Computed values

compound; symmetry; theory; result
ordered ZnSe0.5Te0.5; No. 115; PBEsol; "lattice constant a 4.147 Å; lattice constant c 5.840 Å; density 5.576 g/cm³; mean distance to the nearest neighbour 2.507 Å; shortest distance from Zn to another atom 2.476 Å"
GdNi5As3; Cmcm; PBE+U; "lattice constant a 3.702 Å; lattice constant b 12.17 Å; lattice constant c 11.76 Å"